DFT results

r2SCAN+U predicts that RbCr2SbO6 (Cmcm) has a volume of 16.0 Å³/atom.
r2SCAN+rVV10 predicts that Ni2RaSb2 (No. 12) has a volume of 24.0 Å³/atom.
r2SCAN+rVV10 gives ZnSiAsP (No. 24) a volume of 20.0 Å³/atom.
DFT-PBE predicts that Ni5Ti (No. 191) has a volume of 12.3 Å³/atom.
r2SCAN+U predicts that Mn2CoF6 (No. 2) has a volume of 12.6 Å³/atom.
DFT-r2SCAN gives GaSc2K3O6 (No. 12) a volume of 13.1 Å³/atom.
DFT-r2SCAN gives Sn3V2Zr3C (No. 193) a volume of 17.8 Å³/atom.
r2SCAN+U gives NbScO4 (No. 125) a volume of 10.8 Å³/atom.
DFT-r2SCAN predicts that Fe4GeAs3 (No. 6) has a volume of 14.1 Å³/atom.
r2SCAN+U gives ilmenite SnCdO3 (No. 148) a volume of 13.0 Å³/atom.
DFT-r2SCAN gives TiZrGe (No. 139) a volume of 18.3 Å³/atom.
DFT-PBE predicts that Zr3Si2B4 (No. 65) has a volume of 12.2 Å³/atom.